wurtzite ZnO (P63mc), As on O's site, neutral, 1 unpaired electron | HSE06 | d_NN(As–Zn) 2.30 Å | As–Zn stretching force constant for the nearest Zn atom 7.9 eV/Å² | 2nd shortest As-Zn interatomic distance around As 2.32 Å | bond-stretching force constant between arsenic and its 2nd closest zinc atom 7.0 eV/Å² | separation between arsenic and its 3rd closest neighbouring zinc atom 2.32 Å | As–Zn bond-stretching force constant k (3rd closest Zn atom) 8.0 eV/Å²